Simulation summary

| Compound | Space group | Case | Method | Remark | Formation energy for E$_{F}$ in the middle of the band gap [eV] | Most stable charge state with the Fermi level at midgap [e] |
|---|---|---|---|---|---|---|
| Al$_{3}$YN$_{4}$ | Cm, monoclinic | ruthenium on the yttrium site ($\mathrm{Ru_{Y}}$), atomically ordered alloy, each species in equilibrium with its pure elemental phase | r²SCAN with HSE06 band edges | not checked against measurements | 4.09 | 1 |